TiAgIn (P63/mmc), (11-20) surface, 9.3 Å film
functional: MVS
near-Fermi-level density of states (DOS, window half-width ≈ 0.2 eV): 0.953 states/eV per atom

Sc2Ni5Cu5 (Pmmm, orthorhombic), neutral Sc interstitial (Sc_i), supercell of 24 atoms
functional: DFT-HSE06
near-Fermi-level density of states (DOS, window half-width ≈ 0.4 eV): 0.389 states/eV per atom

Fe2Rh4Pt3 (C2/m)
functional: PBEsol+DMFT
remark: not the ground state
calculated energy gap: 0.00 eV

V2MoFe (P4/mmm, tetragonal)
functional: DFT-r2SCAN
a: 4.177 angstrom
c-axis lattice parameter: 2.963 angstrom

MgAlNO (Pca21, orthorhombic), Ga on the Al site (Ga_Al), 6.25% Ga-doped
functional: DD-PBE0
calculated maximum bandgap in the neighbourhood of the Fermi energy: 5.292 eV
calculated E_LUMO − E_HOMO: 5.292 eV

Zr2InAl (I4/mmm, tetragonal), Fe on the Al site (Fe_Al), substitution level 1/8
functional: HSEsol
near-Fermi-level density of states (DOS, window half-width ≈ 0.4 eV): 0.547 states/eV per atom
spin polarization ratio near the Fermi energy: -0.39 %
maximum local spin moment: 3.185 μ_B

CoPtNi2Al4 (I4/mmm, tetragonal), neutral Co antisite on the Pt site (Co_Pt), 32-atom cell, chemical potentials of the pure elements
functional: PET-OMat-S (machine-learned potential)
defect formation energy: 0.55 eV

IrCu3 (11-20) (R-3m, rhombohedral), 7.8 Å thick layer
functional: vdW-DF3-opt2
remark: doubtful
near-Fermi-level density of states (DOS, window half-width ≈ 0.2 eV): 0.629 states/eV per atom

MgAg2Cu (110) (Fm-3m, cubic), 6.7 Å thick layer
functional: HSE12s
remark: doubtful
near-Fermi-level density of states (DOS, window half-width ≈ 0.2 eV): 0.342 states/eV per atom

ε-Co3N, Si on the Co site (Si_Co), substitution level 1/18
functional: PBEsol+DMFT
largest long-lived d-shell local moment in the paramagnetic state: 0.962 μ_B
largest instantaneous d-electron local moment: 1.683 μ_B

VPd2Ag (P4/mmm), (110) surface, 9.8 Å film
functional: DFT-r2SCAN
near-Fermi-level density of states (DOS, window half-width ≈ 0.2 eV): 0.783 states/eV per atom

Zr4Co7Ge6 (Im-3m), In substituting for Zr, 1 in 8
functional: DFT-r2SCAN
a: 7.832 angstrom
average nearest-neighbor distance at the 12-coordinate dopant site: 2.795 angstrom
ΔV_atom/V_atom: 0.249 %

Cu2ZnBr4 (I-42m), (101) surface, 14.9 Å film
functional: HSEsol
calculated energy gap: 3.01 eV

aragonite CaCO3 (001) (Pnma, orthorhombic), 4.0 Å thick layer
functional: DFT-r2SCAN
specific surface energy: 0.69 J/m^2
measured: CaCO3 (R-3c): surface energy 0.23 J/m² (experimental)

ZrTaV4 (F-43m, cubic), neutral vacancy on the vanadium sublattice (v_V), supercell of 24 atoms
functional: DFT-HSE06
near-Fermi-level density of states (DOS, window half-width ≈ 0.4 eV): 1.009 states/eV per atom

Pt (I4/mmm), (110) surface, 16.6 Å film
functional: DFT-HSE06
near-Fermi-level density of states (DOS, window half-width ≈ 0.2 eV): 0.920 states/eV per atom

Nb3ReSe8 (Cm, monoclinic)
functional: rev-vdW-DF2
a: 12.93 angstrom
b: 3.395 angstrom
c-axis lattice parameter: 11.76 angstrom
density ρ: 7.139 g/cm^3
mean nearest-neighbour (NN) spacing: 2.567 angstrom
β (conventional cell): 98.83 deg

Pd3Au (I4/mmm, tetragonal), neutral vacancy on the Pd sublattice (V_Pd) (site 1 of 2), supercell of 32 atoms, under gold-rich conditions
functional: DFT-PBEsol
defect formation energy: 1.18 eV

TiNbSe (P4/nmm, tetragonal)
functional: rVV10
lowest optical-branch frequency at the BZ center (negative for an imaginary mode): 59.38 1/cm

V8Ru (I4/mmm, tetragonal)
functional: r²SCAN+SOC
remark: doubtful: it includes the strain energy of another functional's geometry
ΔHf: -0.18 eV/atom

Ir4CuAuZn6 (C2/m, monoclinic)
functional: vdW-DF-C09
mean atomic volume: 13.6 Å^3/atom

MgZrCo4 (F-43m), In substituting for Mg, 1 in 4
functional: r²SCAN+rVV10
near-Fermi-level density of states (DOS, window half-width ≈ 0.4 eV): 0.892 states/eV per atom
spin polarization ratio near the Fermi energy: -48.60 %
maximum local spin moment: 1.700 μ_B

α-As2Te3 (C2/m, monoclinic), Mo on the As site (Mo_As) (6-fold site), 8.33% Mo-doped
functional: PBEsol+DMFT
largest long-lived d-shell local moment in the paramagnetic state: 2.603 μ_B
largest instantaneous d-electron local moment: 2.924 μ_B

SrCuInS3 (Cmcm, orthorhombic), As on the S site (As_S) (6-fold site), substitution level 1/18
functional: r²SCAN+D4
remark: doubtful
total spin magnetic moment of the cell: 1 μ_B